Computed values

Within PET-OMat-S (machine-learned potential), Te_Cu in wurtzite-stannite Cu2HgSiS4 (1-in-8 replacement) is found to have a substitution energy of 2.0 eV. KAuTe2 (potassium gold telluride) (P4/mbm, No. 127) was studied in PBEsol (remark: doubtful), where its mean electronic relative permittivity equals 10.70 and its long-wavelength refractive index (mean over directions) equals 3.271. CsRb2MgBr5 (Immm) was studied in r2SCAN (remark: doubtful), where its hole mass (harmonic mean over directions) equals 2.233 m_e. Within PBEsol, a (11-20)-oriented surface of TiSiC2 (P3m1, No. 156) (4.9 Å thin film) is found to have a surface energy of 2.2 J/m2. Sc_Ti (next to 4 Bi and 8 Ti) in Ti-Bi compound Ti7Bi (I4/mmm, No. 139) (1-in-28 replacement) was studied in HSE06 (remark: doubtful: it includes the strain energy of another functional's geometry), where its substitution energy equals -0.3 eV. the V-Cu-Pt-Pd compound V2CuPtPd12 (I4/mmm, No. 139) was studied in HSE06, where its volume equals 14 Å³/atom. Zn_Al in ordered In0.8Al0.2P0.8As0.2 (I-4m2, No. 119) (1-in-5 replacement) was studied in r2SCAN, where its substitution energy equals 1.4 eV. Within r2SCAN, Sc_Au in L12 AuCu3 (Pm-3m, No. 221) (1-in-8 replacement) is found to have a lattice constant a of 3.743 Å, a mean distance from the doped site to its 12 nearest neighbours of 2.660 Å and a change in volume per atom of 0.822 %. V_Ca^0 in Ca-Zn-Ga compound Ca2Zn7Ga (P-4m2, No. 115) (30-atom supercell) was studied in PBEsol, where its density of states within about 0.4 eV of the Fermi level equals 0.424 states/eV per atom. Within HSE06, a (10-10)-oriented surface of Cr-Ni compound CrNi5 (P-62m, No. 189) (3.7 Å thin film) (remark: doubtful) is found to have a work function of 4.3 eV. PdGeS3 (Cmc21, No. 36) was studied in rev-vdW-DF2, where its calculated smallest direct gap equals 0.917 eV. Bi_Sn in lead metastannate (R-3, No. 148) (1-in-8 replacement) was studied in r2SCAN, where its substitution energy equals 3.3 eV. Within PET-OMat-S (machine-learned potential), ordered SrZnIn1.5Ga1.5 (C2, No. 5) is found to have a formation energy of -0.3 eV/atom. Within LDA, Zr2Ge (zirconium germanide) (I4/mcm, No. 140) is found to have a density of states within about 0.4 eV of the Fermi level of 0.607 states/eV per atom. Within EV93, the (110) surface of VPd5Cu4 (P4/mmm) (8.5 Å film) is found to have a density of states within about 0.2 eV of the Fermi level of 0.589 states/eV per atom, a spin polarisation near the Fermi level of 26.15 % and a largest spin moment on one atom of 1.997 μB. A (1 0 0)-oriented surface of ErTiGe (erbium titanium germanide) (P4/nmm, No. 129) (4.0 Å thin film) was studied in PBEsol, where its surface energy equals 1.4 J/m2.